Simulation summary

SrAu3Al2 in Pnma
functional: r2SCAN
mean atoms-in-molecules (AIM) charge on Sr: 1.47 e
mean atoms-in-molecules (AIM) charge on Au: -1.72 e
mean atoms-in-molecules (AIM) charge on Al: 1.84 e

Ni2RhIr in Cm
functional: r2SCAN
bulk modulus B: 235 GPa

Pb2OClF in Cmme
functional: r2SCAN
bulk modulus B: 39 GPa

K3Ca2NbO6 in C2/m
functional: r2SCAN
electron effective mass me* at 7° to [101]: 0.99 m_0
electron effective mass along [010]: 1.3 m_0
conduction-band effective mass along the [10−1] axis: 1.7 m_0

Zr2TaRh3 in Immm
functional: r2SCAN
DOS at the Fermi level: 0.41 per eV per atom

Ba5Mg19Si12 in P-62m
functional: r2SCAN
Ba 5p orbital occupancy per atom: 6.0
occupied Ba 5p band centre relative to EF: -13.80 eV
Si 3p orbital occupancy per atom: 4.5
occupied Si 3p band centre relative to EF: -2.13 eV

V2MnNiIr2Al2 in P-4m2
functional: r2SCAN
crystallographic density Dx: 10.2 g/cc

MnTeCl6 in C2/m
functional: r²SCAN+U+rVV10
chlorine 3p band centre (filled states only, valence band top at zero): -2.13 eV